Simulation summary

1. GaAs(110) slab with 4.4 HBr per nm² adsorbed on its originally bare surface, 1.35 nm² cell: r²SCAN+rVV10 (remark: from a provisional projection) mean ICOHP of the intact back bonds to Ga before the modification (surface As bonded to 1 H of the added atoms) -5.25 eV, mean ICOHP of the intact back bonds to Ga after the modification (surface As bonded to 1 H of the added atoms) -5.04 eV